{"compound": "SiO2(101) (α-cristobalite, single SiOH: 4.9 nm⁻²)", "system": "C atom (in a molecule with no bond to the surface; bonded to 3 H and C) of intact adsorbed Si(nPr)(OMe)3, adsorbed at a surface density of 0.61 × 10¹⁴ per cm²", "method": "r2SCAN ΔSCF on r2SCAN+rVV10 geometries", "remark": "not checked against measurements", "core-level C 1s binding-energy shift (relative to C bonded to 3 H and C in gaseous Si(nPr)(OMe)3) [eV]": 0.63, "initial-state part of the C 1s shift (relative to C bonded to 3 H and C in gaseous Si(nPr)(OMe)3) [eV]": 1.03, "final-state (screening) part of the C 1s shift (relative to C bonded to 3 H and C in gaseous Si(nPr)(OMe)3) [eV]": -0.40}
{"compound": "bare, unpassivated (001) surface of the monoclinic polymorph of HfO2", "system": "C atom (bonded to 3 H and N; one of 2 alike) of intact adsorbed HNMe2, adsorbed at a surface density of 0.95 × 10¹⁴ per cm²", "method": "HSE06 ΔSCF on r2SCAN+rVV10 geometries", "remark": "not checked against measurements; the surface is metastable, as it has a lower form", "C 1s core-level shift (CLS) vs. C bonded to 3 H and N in gas-phase HNMe2 [eV]": 0.18}
{"compound": "a-Al2O3 (7.2 F/nm²)", "system": "C atom (bonded to 3 H and C; one of 3 alike) of intact adsorbed GaEt3, adsorbed at a surface density of 0.90 × 10¹⁴ per cm²", "method": "PBEsol ΔSCF on r2SCAN+rVV10 geometries", "remark": "not checked against measurements; one small patch, and a learned potential made the glass; the surface is metastable, as it has a lower form; a bond of the surface opens", "C 1s XPS chemical shift vs. C bonded to 3 H and one C in gaseous TEGa [eV]": 0.42}